First-principles data

r²SCAN gives W2Si3O12 [P321] a mean atomic volume of 14.7 A^3/atom.
Boltzmann equation in PET-MAD, on a structure that the potential relaxed and DFT didn't predicts that KSbO3 (potassium metaantimonate) [R-3] (temperature: 300) has a directionally averaged lattice contribution to the thermal conductivity at 300 K (MLFF + BTE) of 6.08 W m-1 K-1, a largest eigenvalue of the κ_l tensor at 300 K (MLIP + BTE) of 7.54 W m-1 K-1, a lowest directional lattice thermal conductivity at 300 K from the Boltzmann transport equation with a machine-learning interatomic potential of 3.16 W m-1 K-1, a κ_L anisotropy (max/min) at 300 K from the phonon BTE with an ML potential of 2.38, a mean lattice contribution to the thermal conductivity at 300 K with all elements monoisotopic (Boltzmann equation, machine-learnt potential) of 6.11 W m-1 K-1 and a mean relative phonon linewidth at 300 K (BTE, machine-learning potential) of 1.67 %.
G0W0@r²SCAN gives Zn2GaAl [R-3m] (start: r²SCAN) a G0W0 electron lifetime at 2 eV of 17.0 fs, a G0W0 electron inelastic scattering length at 2 eV of 21.1 nm, a G0W0 hole lifetime at 2 eV of 11.6 fs, an inelastic mean free path (IMFP) of 2 eV holes from G₀W₀ of 14.9 nm and a G0W0 electron inelastic scattering length at 5 eV of 4.4 nm.
G0W0@r²SCAN, with spin-orbit coupling where it matters, at 300 K gives InAlO3 [R-3] a G0W0 hole density-of-states effective mass of 8.20 m_0.
r²SCAN gives LiGaAl2SnAs4 [R3m] a bulk modulus K of 51 GPa.
GGA-PBEsol gives La2Y [P6_3/mcm] a density of 6.10 g/cm3, an energy relative to competing phases of 36 meV/atom and an electronic DOS g(E_F) of 1.42 per eV per atom.
HSE predicts that InS (indium monosulfide) [I4/mcm] (carriers: holes) has a smallest principal hole effective mass (HSE06) of 0.34 m_0, a maximum effective mass of holes over all directions with the HSE06 hybrid functional of 3.49 m_0, an assured DOS mass m_d* for holes from HSE06 of 0.76 m_0, a hole Fermi surface complexity factor (HSE06) of 2.0, an assured N_v*K* for holes (HSE06) of 2.0 and a minimum vertical separation between the two highest valence bands near the VBM (HSE06) of 1.51 eV.
r²SCAN gives HfTa2Cu [P4/nmm] a bulk modulus K of 165 GPa.